Calculated properties

Ba₂AuAg₃Sn₄ (space group P4̄m2, no. 115) by r2SCAN -> ΔEf -0.46 eV atom⁻¹
PdHgIn₄ (space group Fd3̄m, no. 227) by PET-MAD-S 1.6 (machine-learned potential) -> ΔEf -0.26 eV atom⁻¹
BaPbMnO₄ (space group I4mm, no. 107) by PBEsol (remark: doubtful: it relaxed to a cell whose proportions differ from the given one's by over 8%) -> ΔEf -1.96 eV atom⁻¹
Hf₃Rh₅ (space group Pbam, no. 55) by BLYP -> ΔEf -0.95 eV atom⁻¹
Zr₂I₅Cl (space group Amm2, no. 38) by r²SCAN+D3(BJ) -> ΔEf -1.51 eV atom⁻¹
CaVAsO6 (space group P312) by LDA (remark: doubtful: it includes the strain energy of another functional's geometry) -> ΔEf -2.50 eV atom⁻¹
potassium hexafluoroantimonate(V) (KSbF₆) (space group R3̄, no. 148) by HSE06 -> ΔEf -2.65 eV atom⁻¹
ScBiO₃ (space group P1̄, no. 2) by PBEsol -> ΔEf -2.35 eV atom⁻¹
rhombohedral cesium lead trifluoride by r2SCAN -> ΔEf -2.73 eV atom⁻¹
Hf₂AuNiCu₂In₂ (space group P4̄m2, no. 115) by optPBE-vdW -> ΔEf -0.28 eV atom⁻¹
Ag2GaBSe4 (space group Ama2) by LDA (remark: doubtful: it includes the strain energy of another functional's geometry) -> ΔEf -0.15 eV atom⁻¹
Sn2Ge5Se7 (space group R-3m) by WC (remark: doubtful: it includes the strain energy of another functional's geometry) -> ΔEf -0.34 eV atom⁻¹
Pb4SSeTe2 (space group C2) by PET-OMAD-S (machine-learned potential) -> ΔEf -0.43 eV atom⁻¹
VHfTaTe₆ (space group R3, no. 146) by SevenNet-l3i5 (machine-learned potential) (remark: doubtful: it includes the strain energy of another functional's geometry) -> ΔEf -0.49 eV atom⁻¹
Sc₃Zr₃VBi₂ (space group P6̄2m, no. 189) by r²SCAN+SOC -> ΔEf -0.29 eV atom⁻¹
Tl₂H₄AsPO₈ (space group C2, no. 5) by PBEsol -> ΔEf -1.41 eV atom⁻¹
Co₃Cu₃Sb₂ (space group Amm2, no. 38) by PET-OMat-S (machine-learned potential) -> ΔEf 0.13 eV atom⁻¹
ZnCdSn2O6 (space group R3) by PBEsol -> ΔEf -1.55 eV atom⁻¹
TaTi₂S₂Se₄ (space group P3m1, no. 156) by LDA (remark: doubtful: it includes the strain energy of another functional's geometry) -> ΔEf -1.11 eV atom⁻¹
Ba₄Zn₆AlTlSn₈ (space group I4̄2m, no. 121) by PET-OMat-S (machine-learned potential) -> ΔEf -0.39 eV atom⁻¹
HAlSO₅ (space group C2/c, no. 15) by r2SCAN -> ΔEf -2.05 eV atom⁻¹
Sr4V3O10 (space group I4/mmm) by r2SCAN (remark: not the ground state) -> ΔEf -3.08 eV atom⁻¹
C₇H₇NO₂Te₄ (space group P2₁/c, no. 14) by rMS-RPBEl (remark: doubtful: it includes the strain energy of another functional's geometry) -> ΔEf 0.08 eV atom⁻¹
Cd₃SbCl₃ (space group Pm3̄m, no. 221) by optB88-vdW -> ΔEf -0.80 eV atom⁻¹